[HISS] an O vacancy with added H and F near the interface of amorphous SiO2 on amorphous InGaZnO4 (model 2), 0.5 Å into the amorphous InGaZnO4 from interface 2 (remark: one site in one model; the defect moves or rebonds away from this site; a lower structure may be missing; not checked against measurements): defect passivation energy versus isolated H2 and F2 molecules, negative if exothermic, EF at mid-gap of amorphous InGaZnO4 = -4.69 eV, passivation reaction energy (negative if exothermic) from HF (Fermi level at mid-gap of amorphous InGaZnO4) = -1.65 eV
[r2SCAN] an O vacancy with added H and F near the interface of amorphous Al2O3 on amorphous InGaZnO4, 2.0 Å into the amorphous Al2O3 from interface 1 (remark: one site in one model; a lower structure may be missing; not checked against measurements): defect passivation energy versus isolated H2 and F2 molecules, negative if exothermic, EF at mid-gap of amorphous InGaZnO4 = -5.30 eV, passivation reaction energy (negative if exothermic) from HF (Fermi level at mid-gap of amorphous InGaZnO4) = -2.48 eV
[HISS] O vacancy with added H and F near the interface of amorphous Al2O3 on bixbyite In2O3(001), in the amorphous Al2O3, 0.1 Å away from interface 1 (remark: one site in one model; a nearby site is lower; a lower state of another sort isn't counted; a lower structure may be missing; not checked against measurements): passivation reaction energy (negative if exothermic) exchanging atoms with H2 molecules and F2 molecules (Fermi level at mid-gap of bixbyite In2O3) = -5.61 eV, passivation reaction energy (negative if exothermic) from HF (Fermi level at mid-gap of bixbyite In2O3) = -2.57 eV